Crystal  System  Method  Remark  Result
Si2H6* scission to SiH3SiH2* + H* over Ni-terminated δ-phase Ni2Si (100) (lattice axes b < a < c) carrying 2.9 preadsorbed CH2CHCH2 per nm²  1.05 nm² cell  harmonic transition-state theory on r²SCAN+rVV10//rev-vdW-DF2  the same calculation in rev-vdW-DF2 missed its lab check on clean surfaces' barriers; the layer rearranges into a higher form than its reference, and a lower one may exist; an adsorbate has partly split  log10 of the backward rate constant in s⁻¹ (300 °C, per site at unit coverages) 11.0
step HCOOH* + F* → HCOO* + HF* on Ir(211) with a preadsorbed F coverage of 12.8 nm⁻²  1.09 nm² cell  harmonic transition-state theory on optB88-vdW//rev-vdW-DF2  the same calculation in rev-vdW-DF2 missed its lab check on clean surfaces' barriers; the layer rearranges into a higher form than its reference, and a lower one may exist; an adsorbed state may be short-lived  log10 of the backward rate constant in s⁻¹ (300 °C, per site at unit coverages) 7.4
reaction NH* → H* + N* on Al/Co-terminated CoAl(110) precovered with 6.6 Al(CH3) per nm²  0.91 nm² cell  harmonic transition-state theory on rev-vdW-DF2  this method missed its lab check on clean surfaces' barriers; the barrier may be too high, as the path starts above the reactants' lowest state; the layer rearranges into a higher form than its reference, and a lower one may exist  log10 of the backward rate constant in s⁻¹ (300 °C, per site at unit coverages) 0.2
the reaction TiCpCl3* + H* → TiCpCl2* + HCl* on Si/Ti-terminated Ti5Si3(0001)  -  harmonic transition-state theory on RPBE//rev-vdW-DF2  the program warned about an electronic state; an adsorbate's ring lies on the surface, and has nearly left its metal; the path's real top is probably higher; only an estimate, as no saddle converged  log10 of the backward rate constant in s⁻¹ (300 °C, per site at unit coverages) 9.1
the reaction [CH3][N]1[SiH2]2[N]([CH3])[C]12[CH3]* → [CH3][N]1[SiH]2[N]([CH3])[C]12[CH3]* + H* on Ni/Si-terminated NiSi(010) (axes b < a < c)  -  harmonic transition-state theory on r²SCAN+rVV10//rev-vdW-DF2  the same calculation in rev-vdW-DF2 missed its lab check on barriers; a pose with a barely broken bond is lower  log10 of the backward rate constant in s⁻¹ (300 °C, per site at unit coverages) 7.2
surface reaction SiH3CH3* → CH3* + SiH3* over Si-terminated tetragonal MoSi2(112) pre-covered by 1.8 adsorbed C6H6 per square nanometre  1.65 nm² cell  harmonic transition-state theory on r²SCAN+rVV10//rev-vdW-DF2  the same calculation in rev-vdW-DF2 missed its lab check on clean surfaces' barriers; an adsorbed state may be short-lived  log10 of the backward rate constant in s⁻¹ (300 °C, per site at unit coverages) -7.3
the reaction Mo(NH)(PF3)* → MoN(PF3)* + H* on Mo/N-terminated β-Mo2N(001)  -  harmonic transition-state theory on optB88-vdW//rev-vdW-DF2  the same calculation in rev-vdW-DF2 missed its lab check on barriers; a ligand is bound by another atom than usual  log10 of the backward rate constant in s⁻¹ (300 °C, per site at unit coverages) 2.3
on Pt(111), the step Pt(cyclo-C(CH2)CHCHCHCH)(a) → Pt(a) + cyclo-C(CH2)CHCHCHCH(a)  -  harmonic transition-state theory on r²SCAN+rVV10//rev-vdW-DF2  the same calculation in rev-vdW-DF2 missed its lab check on barriers  log10 of the backward rate constant in s⁻¹ (300 °C, per site at unit coverages) 7.8
Si2H6* → SiH3SiH2* + H* on tetragonal WSi2(112), Si-terminated, 4.8 CH3 nm⁻² precoverage  1.24 nm² cell  harmonic transition-state theory on rev-vdW-DF2  this method missed its lab check on clean surfaces' barriers; the layer rearranges into a higher form than its reference, and a lower one may exist  log10 of the backward rate constant in s⁻¹ (300 °C, per site at unit coverages) 7.4
decomposition of Si3H8* to SiH3SiH2SiH2* + H* on Ru/Si-terminated RuSi(110) in the CsCl structure type, preloaded with 14.4 Si/nm²  0.97 nm² cell  harmonic transition-state theory on r²SCAN+rVV10//rev-vdW-DF2  the same calculation in rev-vdW-DF2 missed its lab check on clean surfaces' barriers; the surface itself rearranges  log10 of the backward rate constant in s⁻¹ (300 °C, per site at unit coverages) 3.5
CoCl2* dissociation to CoCl* + Cl* over Si-precovered, Si-terminated CoSi2(111) (16.1 adatoms/nm²)  1.12 nm² cell  harmonic transition-state theory on rev-vdW-DF2  this method missed its lab check on clean surfaces' barriers  log10 of the backward rate constant in s⁻¹ (300 °C, per site at unit coverages) 4.2; log10 of the reaction probability per collision from the gas (300 °C) 0.0
conversion of surface-bound Al(CH3)3Cl and Rh(PF3)2 into surface-bound Rh(CH3)(PF3)2 and Al(CH3)2Cl on Rh(100)  -  harmonic transition-state theory on optB88-vdW//rev-vdW-DF2  the same calculation in rev-vdW-DF2 missed its lab check on barriers; a bond is so stretched that an adsorbate may be little more than its pieces; only an estimate, as no saddle converged  log10 of the backward rate constant in s⁻¹ (300 °C, per site at unit coverages) -1.0
CH3OH* dissociation to CH3* + OH* on Ru(0001) with 2.5 acac/nm² preadsorbed  1.59 nm² cell, acac: acetylacetonate  harmonic transition-state theory on RPBE//rev-vdW-DF2  the barrier may be too high, as the path starts above the reactants' lowest state; the barrier may be too low, as DFT didn't follow the whole path  log10 of the backward rate constant in s⁻¹ (300 °C, per site at unit coverages) -2.4; log10 of the reaction probability per collision from the gas (300 °C, if the layer doesn't block it) -16.2
the reaction Ni(CH3C(CH2)CH3)Cl* → NiCl* + CH3C(CH2)CH3* on Al-terminated NiAl(100)  -  harmonic transition-state theory on optB88-vdW//rev-vdW-DF2  the same calculation in rev-vdW-DF2 missed its lab check on barriers; the barrier may be too low, as DFT didn't follow the whole path  log10 of the backward rate constant in s⁻¹ (300 °C, per site at unit coverages) 5.3
CH2* dissociation to CH* + H* over Si-precovered, Si-terminated TaSi2(10-12) (15.7 adatoms/nm²)  1.53 nm² cell  harmonic transition-state theory on optB88-vdW//rev-vdW-DF2  the same calculation in rev-vdW-DF2 missed its lab check on clean surfaces' barriers; the surface itself rearranges; the layer rearranges into a higher form than its reference, and a lower one may exist; an adsorbed state may be short-lived; the layer has a lower arrangement that the search missed; the barrier may be too high, as the path starts above the reactants' lowest state; the layer is metastable; only an estimate, as no saddle converged  log10 of the backward rate constant in s⁻¹ (300 °C, per site at unit coverages) -1.2
the reaction SiH3Cl* → SiH3* + Cl* on Co/Si-terminated CoSi(100) precovered with 1.9 (EtCp) per nm²  1.56 nm² cell  harmonic transition-state theory on optB88-vdW//rev-vdW-DF2  the same calculation in rev-vdW-DF2 missed its lab check on clean surfaces' barriers  log10 of the backward rate constant in s⁻¹ (300 °C, per site at unit coverages) 7.8; log10 of the reaction probability per collision from the gas (300 °C, if the layer doesn't block it) 0.0
the reaction CH3CHCH2* → CH2CHCH2* + H* on Si-terminated IrSi(011) (axes b < a < c) precovered with 15.3 Si per nm²  1.57 nm² cell  harmonic transition-state theory on rev-vdW-DF2  this method missed its lab check on clean surfaces' barriers; the surface itself rearranges; an adsorbed state may be short-lived; the barrier may be too high, as the path starts above the reactants' lowest state; the layer is metastable  log10 of the backward rate constant in s⁻¹ (300 °C, per site at unit coverages) 0.0
reaction Hf(NH3)CpCl3* → Hf(NH3)CpCl2* + Cl* on Hf/N-terminated HfN(100)  -  harmonic transition-state theory on optB88-vdW//rev-vdW-DF2  the same calculation in rev-vdW-DF2 missed its lab check on barriers  log10 of the backward rate constant in s⁻¹ (300 °C, per site at unit coverages) 12.8
CCCC(CF)O(ads) → CCCC(C)O(ads) + F(ads) on Al/Cu-terminated θ-CuAl2(101)  -  harmonic transition-state theory on rev-vdW-DF2  this method missed its lab check on barriers; a lower minimum than the products' lies just after the saddle; the barrier may be far too high, as the top wasn't joined to the reactant; no saddle, as the path falls straight to the products  log10 of the backward rate constant in s⁻¹ (300 °C, per site at unit coverages) -9.5
MoO(OH)Cl2* → MoO2Cl2* + H* on the Si-terminated Mo5Si3(110) surface  -  harmonic transition-state theory on RPBE//rev-vdW-DF2  -  log10 of the backward rate constant in s⁻¹ (300 °C, per site at unit coverages) 6.0
C2H5 loss from surface-bound Zn(C2H5)(acac), Zn(C2H5)(acac)* -> Zn(acac)* + C2H5*, on Co(0001)  acac: acetylacetonate  harmonic transition-state theory on r²SCAN+rVV10//rev-vdW-DF2  the same calculation in rev-vdW-DF2 missed its lab check on barriers  log10 of the backward rate constant in s⁻¹ (300 °C, per site at unit coverages) 6.2; log10 of the reaction probability per collision from the gas (300 °C) 0.0
splitting of surface-bound Al(N(CH3)2)2(Me-amd) into the adsorbates Al(N(CH3)2)2 and Me-amd on RuAl(110) terminated by a mixed Al–Ru layer  Me-amd: N,N'-dimethylacetamidinate  harmonic transition-state theory on RPBE//rev-vdW-DF2  -  log10 of the backward rate constant in s⁻¹ (300 °C, per site at unit coverages) 7.6; log10 of the reaction probability per collision from the gas (300 °C) -11.2
reaction Ta((CH3)3CN)* → Ta* + (CH3)3CN* on Al-terminated Al3Ta(110) precovered with 17.2 Al per nm²  1.4 nm² cell  harmonic transition-state theory on rev-vdW-DF2  this method missed its lab check on clean surfaces' barriers; the surface itself rearranges; an adsorbed state may be short-lived; the barrier may be far too high, as the path may not begin at the reactant's lowest pose; a lower path, on which other bonds change too, may exist; only an estimate, as no saddle converged  log10 of the backward rate constant in s⁻¹ (300 °C, per site at unit coverages) -5.1
reaction Al(C2H5)3Cl* + TiCpCl2* → Ti(C2H5)CpCl2* + Al(C2H5)2Cl* on Al-terminated Al3Ti(110)  -  harmonic transition-state theory on r²SCAN+rVV10//rev-vdW-DF2  the same calculation in rev-vdW-DF2 missed its lab check on barriers; a bond is so stretched that an adsorbate may be little more than its pieces; may include the slab's own magnetism; only an estimate, as no saddle converged  log10 of the backward rate constant in s⁻¹ (300 °C, per site at unit coverages) 0.2
CH3OH(a) → CH2OH(a) + H(a) on the Mo(110) surface with a preadsorbed chlorine density of 5.3 atoms/nm²  1.12 nm² cell  harmonic transition-state theory on optB88-vdW//rev-vdW-DF2  the same calculation in rev-vdW-DF2 missed its lab check on clean surfaces' barriers; the layer rearranges into a higher form than its reference, and a lower one may exist; the barrier may be too high, as the path starts above the reactants' lowest state  log10 of the backward rate constant in s⁻¹ (300 °C, per site at unit coverages) 4.7
Cl elimination from adsorbed Si2Cl6 to adsorbed SiCl2SiCl3 on Si-terminated ZrSi2(021) (lattice axes c < a < b)  -  harmonic transition-state theory on optB88-vdW//rev-vdW-DF2  the same calculation in rev-vdW-DF2 missed its lab check on barriers; DFT didn't follow the whole path  log10 of the backward rate constant in s⁻¹ (300 °C, per site at unit coverages) -3.6; log10 of the reaction probability per collision from the gas (300 °C) -1.6
the reaction CHCCHCC* → CHCC* + CHC* on Al/Ir-terminated IrAl(110) precovered with 15.6 Al per nm²  1.02 nm² cell  harmonic transition-state theory on r²SCAN+rVV10//rev-vdW-DF2  the same calculation in rev-vdW-DF2 missed its lab check on clean surfaces' barriers; the surface itself rearranges; the barrier may be too high, as the path starts above the reactants' lowest state; the products may have a lower form, or attract  log10 of the backward rate constant in s⁻¹ (300 °C, per site at unit coverages) 7.3
the reaction SiH3SiH2SiH2* → SiH3SiH2* + SiH2* on Sc/Si-terminated ScSi(010) (axes c < a < b)  -  harmonic transition-state theory on r²SCAN+rVV10//rev-vdW-DF2  the same calculation in rev-vdW-DF2 missed its lab check on barriers  log10 of the backward rate constant in s⁻¹ (300 °C, per site at unit coverages) 2.5
reaction SiH3Cl* → SiH3* + Cl* on Si-terminated PtSi(011) (axes b < a < c) precovered with 6.3 Cl per nm²  1.58 nm² cell  harmonic transition-state theory on rev-vdW-DF2  this method missed its lab check on clean surfaces' barriers; the layer rearranges into a higher form than its reference, and a lower one may exist; the surface itself rearranges  log10 of the backward rate constant in s⁻¹ (300 °C, per site at unit coverages) 1.3
reaction Ti(cyclo[CCHCHCHCH])(Cp)* → Ti(Cp)* + cyclo[CCHCHCHCH]* on Si/Ti-terminated C54-TiSi2(131) (axes a < b < c)  -  harmonic transition-state theory on RPBE//rev-vdW-DF2  the saddle has no imaginary mode on a rigid slab  log10 of the backward rate constant in s⁻¹ (300 °C, per site at unit coverages) 7.5
scission of Si2H6* into SiH3SiH2* and H* on Si-terminated MnP-type RhSi(011) (cell axes ordered b < a < c)  -  harmonic transition-state theory on r²SCAN+rVV10//rev-vdW-DF2  the same calculation in rev-vdW-DF2 missed its lab check on barriers; an adsorbate has partly split; further bonds break past the saddle  log10 of the backward rate constant in s⁻¹ (300 °C, per site at unit coverages) 3.3
Si3H8* → SiH3SiH2SiH2* + H* step on Si-terminated NiSi2(111) at a CH2CHCH2 precoverage of 5.2 nm⁻²  1.15 nm² cell  harmonic transition-state theory on RPBE//rev-vdW-DF2  the surface itself rearranges; the layer has a lower arrangement that the search missed; the search may have missed a lower arrangement of the layer; the barrier may be too low, as DFT didn't follow the whole path  log10 of the backward rate constant in s⁻¹ (300 °C, per site at unit coverages) -8.1